Simulation summary

| Crystal | Symmetry | Theory | E_form [eV atom⁻¹] |
|---|---|---|---|
| CsUTe6 | Pnma | r²SCAN+rVV10 | -0.71 |
| C10H11NTe | P-1 | r²SCAN+rVV10 | 0.12 |
| La11Mg9Ag4 | No. 65 | r²SCAN | -0.18 |
| CsYbGeS3 | No. 63 | r²SCAN+rVV10 | -1.40 |
| Zr3Fe4As4 | Pm | r²SCAN | -0.65 |
| La2RhAgZn | No. 11 | r²SCAN | -0.51 |
| Gd3CoAl3Si2 | No. 189 | r²SCAN | -0.67 |
| AcFeN3 | No. 12 | r²SCAN | -0.59 |